We ran PBE0-D3(BJ)/SMD//B3LYP-D4 on HF-mediated Si–O bond scission in the SiO₂ model cluster SiF₃-OSi(OH)F₂ in water (3 further explicit waters, etchant at 1 mol/L, associative path) (remark: this method missed its lab check; in ωB97M-V/SMD it lies below a neighboring minimum, so is no barrier from that side) and found that its Gibbs free energy of TS3 (H transfer) relative to the separated reactants at 25 °C is 4.0 kJ mol⁻¹. When C on Si's site in beta-Si3N4 (space group P63/m) is calculated with DD-RSH-CAM (remark: a charge may not be stable; the carriers may be the host's own), the double donor level (+2/+1) above Ev is 0.17 eV and the double donor level (+2/+1) below Ec is 6.71 eV. We ran PBEsol at r2SCAN's lattice on an interstitial boron atom in diamond cubic Si (space group No. 227) (charge -1, C1 but nearly Cs symmetry, local vibrational mode: the highest of 3) and found that its harmonic mode frequency ω (64-site supercell, Brillouin zone sampled at one point) is 810 cm^-1. We ran rev-vdW-DF2 on Ir(acac)(CO)₂/Ir(211) (acac: acetylacetonate) (remark: this method missed its lab check on binding energies) and found that its adsorption free energy in the harmonic approximation at 200 °C and 10 Pa is -2.98 eV, its adsorption free energy in the harmonic approximation at 300 °C and 10 Pa is -2.69 eV and its adsorption free energy in the harmonic approximation at 400 °C and 10 Pa is -2.40 eV. When a coherently strained Ir film on a WSe₂ monolayer (3 monolayers) is calculated with r2SCAN+rVV10, the work function is 4.65 eV, the nearest-neighbour distance between first-layer atoms and substrate Se atoms is 2.50 Å, the Bader charge per atom in the first layer is -0.10 e, the absolute value of the Hirshfeld-projected spin moment per atom, top layer is 1.11 μ_B and the surface-layer d-band centre with respect to the Fermi level is -2.05 eV. We ran PBEsol + Boltzmann transport with a constant mean free path on LiRhSn₄ (space group No. 140) (r2SCAN structure) (remark: not checked against measurements) and found that its relative resistivity change in a transverse magnetic field (orbital effect, averaged over three axes, B times mean free path of 100 T nm) is 5.7 %, its relative resistivity change in a transverse magnetic field (orbital effect, averaged over three axes, B times mean free path of 1000 T nm) is 150 %, its orbital magnetoresistance with field parallel to current (average of three axes, B times mean free path = 100 T nm) is 2.7 % and its orbital magnetoresistance with field parallel to current (average of three axes, B times mean free path = 1000 T nm) is 30 %. When hydroxylated monoclinic ZrO₂(1̄11) with a bridging OH coverage of 4.5 per nm², in which 4.5 OH per nm² have been replaced by Cl (1.33 nm² cell) is calculated with RPBE//r2SCAN+rVV10, the vacuum potential energy step change from the unmodified surface, relative to the deep-slab potential is 1.56 eV. When an isolated ZnO(101̄0) slab of 5 cation planes built from the P6_3mc wurtzite phase (bare) is calculated with r2SCAN+rVV10 (remark: not checked against measurements), the fraction of the bulk polar displacement present at the slab centre, along the bulk polar direction is 101 %, the modulus of the in-plane polar displacement uIP (cations relative to anions, slab centre) is 0.631 Å and the magnitude of the out-of-plane cation–anion polar displacement at the film center is 0.000 Å. We ran PBEsol ΔSCF on r2SCAN+rVV10 geometries on a surface Hf atom (bonded to 5 O, and to O of the adsorbate; 0.8 Å below the adsorbate-free surface's top heavy atom) beside intact adsorbed MeOH on bare monoclinic HfO2(001) (coverage 0.95 per nm²) (remark: its lab check passed, but had no case like this; the surface is metastable, as it has a lower form; at best metastable, as a reacted form is lower; less sure for a transition metal in a compound) and found that its Hf 4f7/2 core-level shift with respect to the substrate line is 0.12 eV. When the saddle point for the gas-phase SiBr₄ + Si₂H₆ → SiH₃SiBr₃ + SiH₃Br silylation reaction (singlet path) is calculated with ωB97X-D3(BJ), the abs(ν_imag) is 267 cm^-1, the bond length d_Si–Si of the additional intermolecular bond between the reactants is 2.85 Å, the Mayer bond index of the additional Si–Si bond between the reactant fragments is 0.28 and the Hirshfeld charge of the first reactant fragment is -0.16 e. We ran transition-state theory on rev-vdW-DF2//r2SCAN+rVV10 on the reaction MoO2Cl2 → MoOCl2* + O* at a full inhibitor layer of butylphosphonic acid (bound by BuPO3H2 → PC4H10O3* + ½ H2; 5.9 per nm²) on Mo (110), bare (1.54 nm² cell, gas at 10 Pa) (remark: not checked against measurements; a structure isn't fully relaxed; from a constrained structure, not a true saddle; its electronic state is in doubt; the adsorbed precursor is ionized, so this holds only at about one per cell; the final products' energy is unknown; the inhibitors move aside, over an unknown barrier; with estimated vibrations) and found that its log10 of the net rate per site in s⁻¹ at 250 °C, ignoring competing reactions is -48.7, its log10 of the net rate per site in s⁻¹ at 400 °C, ignoring competing reactions is -38.1 and its log10 of the net rate per site in s⁻¹ at 550 °C, ignoring competing reactions is -31.3. We ran r2SCAN+rVV10 on Pca2₁ ZrO₂ with 6.25% Ge on the cation sites ((001) film at -2% biaxial strain, one quasi-random Zr30Ge2O64 cell, single domain, axis 1 the long one and 3 along the polarization as counted from fluorite) (remark: not checked against measurements) and found that its out-of-plane d33,f of a substrate-clamped film is -3.19 pm/V.